Q: What does r2SCAN+rVV10 give for TlSn3Te4 (Cmmm)?
A: The E_f is -0.28 eV per atom.

Task: estimate the r2SCAN result for Fe12Re17 (I-43m) (remark: the magnetic order is undecided).
Answer: maximum local magnetic moment 2.63 μ_B, μ_0M_s 0.92 T, magnitude of the spin polarisation of the Fermi-level density of states 25 % and energy gain of the FM state over the most stable alternative spin configuration 2 meV per magnetic atom